We ran HSEsol on ScNb2B6 in P6/mmm and found that its DOS near E_F (about ±0.2 eV) is 0.175 states/eV per atom, its Hill shear modulus is 255.4 GPa, its E_VRH is 589.9 GPa, its stiffness matrix element C11 is 648.2 GPa, its stiffness matrix element C12 is 86.58 GPa and its stiffness matrix element C13 is 154.7 GPa.

We ran r2SCAN on VAu in P4/nmm (on the lattice of TiAu) and found that its DOS near E_F (about ±0.2 eV) is 0.694 states/eV per atom, its ⟨v_F⟩ is 3.648 10⁵ m/s, its spin polarization near E_F is 22.24 % and its largest single-site spin moment (m_max) is 0.968 Bohr magnetons.